Calculated properties

| formula | space group | system | functional | remark | result |
|---|---|---|---|---|---|
| SrAgTeF | P4/nmm | (100) surface, 6.4 Å film | LDA | - | ionization potential 3.27 eV |
| RuRh2Co | R-3m | (11-20) surface, 7.9 Å film | r²SCAN | doubtful | workfunction 4.29 eV |
| L12 Rh<sub>3</sub>Ta | No. 221 | Sb replacing Rh, substitution level 1/24 | r²SCAN | - | a-axis lattice constant 3.883 Å; average of the 12 shortest interatomic distances from the doping site 2.800 Å; ΔV<sub>atom</sub>/V<sub>atom</sub> 1.469 % |
| monoclinic Ga<sub>4</sub>InAlSeS<sub>5</sub> | No. 8 | - | LDA | doubtful: it includes the strain energy of another functional's geometry | ΔE<sub>f</sub> -0.73 eV atom⁻¹ |